Calculated properties

According to r2SCAN meta-GGA, an In atom (bonded to 4 O; 3.30 Å from the defect) at interstitial H (charge -1; as a hydroxyl; nearest metals Ga at 2.5 Å, Ga at 2.5 Å, Ga at 2.6 Å, Ga at 2.6 Å and Ga at 2.9 Å) in amorphous In-Ga oxide (In:Ga = 1:5) (remark: not checked against measurements; a learned potential made the glass; metals trap two of the electrons, and in HSE06 such forms are almost never as stable as charge +1; includes a lasting rearrangement of the glass; without the cell's charged background, about 0.2 eV higher per unit of positive charge; with the core hole its sign may differ) has an initial-state In 1s binding-energy shift (relative to its element's mean in the defect-free film) of 0.31 eV and an initial-state In 1s binding-energy shift (relative to the same atom without the defect) of -0.04 eV.